Calculated properties

Formula  System  Functional  Remark  Mean length of the stretching bonds [Å]  Cartesian force constant between the bond's two atoms (along the bond) [eV/Å²]
Q³ α-cristobalite SiO$_{2}$(101) surface (4.9 SiOH nm⁻²)  band of the antisymmetric N-C stretch of CH3 bonded to N (3 modes per cell) at the reacting site after the step B-O-H* + Hf(NMe2)4 → B-O-Hf(NMe2)3* + HNMe2 (earlier: BCl3 binds at O-H and loses Cl as HCl, then H2O replaces the grafted group's Cl with OH, releasing HCl (twice)), computational cell 1.6 nm² in area  r2SCAN+rVV10  the product may have lower forms  1.451  20.2